{"formula": "a-InGaZnO4 obtained at a quenching rate of 270 K ps⁻¹", "case": "O atom (bonded to 2 In, 1 Ga and 1 Zn at 1.83 to 2.40 Å), defect-free, quenched sample 6", "xc": "r2SCAN meta-GGA", "remark": "such values missed their lab check; a learned potential made the glass", "C_Q(¹⁷O) [MHz]": 2.47, "ηQ": 0.85}